First-principles data

formula & case & functional & remark & IP [eV] \\
\hline
tungsten(IV) selenide & two-dimensional (2D) nanosheet & PBEsol & - & 5.13 \\
ordered Ge$_{0.5}$Sn$_{0.5}$SSe & two-dimensional (2D) nanosheet, +2.4% uniaxial strain along a shortest lattice vector & HSEsol & - & 6.74 \\
CdTeMoO$_{6}$ & two-dimensional (2D) nanosheet, +0.5% biaxial strain in its plane & HSE06@PBE & - & 8.68 \\
InSbSeTe2 & sheet, +1.5% biaxial strain in its plane & PBE & doubtful & 5.61 \\
ordered Hf$_{0.6}$Zr$_{0.4}$S$_{2}$ & two-dimensional (2D) nanosheet, +0.5% uniaxial strain along a shortest lattice vector & r2SCAN & - & 6.75 \\
BiSbTe$_{3}$ & two-dimensional (2D) nanosheet & BLYP & - & 5.00 \\
WMoTe4 & sheet & PBEsol & - & 4.86 \\
ordered WS$_{0.5}$Se$_{1.5}$ & two-dimensional (2D) nanosheet, +1.6% uniaxial strain in its plane, at right angles to a shortest lattice vector & HSE06@PBE & doubtful & 5.57 \\
indium(II) telluride & two-dimensional (2D) nanosheet & LDA & - & 5.62 \\
gallium monosulfide & two-dimensional (2D) nanosheet & HSE06@PBE & - & 6.77 \\
CoIrCl6 & sheet, +0.75% biaxial strain in its plane & TPSS & - & 6.47 \\
ZrSSe & two-dimensional (2D) nanosheet, +3% biaxial strain in its plane & HSE06 & doubtful & 6.44 \\
BiSbSe$_{2}$Te & two-dimensional (2D) nanosheet & optB86b-vdW & - & 5.76 \\
Sb$_{2}$SeTe$_{2}$ & two-dimensional (2D) nanosheet & r2SCAN & - & 5.13 \\
BiSb3S6 & sheet & PBE & doubtful & 6.03 \\
Bi$_{3}$Tl$_{2}$Pt$_{4}$Cl$_{3}$ & two-dimensional (2D) nanosheet & RPBE & doubtful & 4.92 \\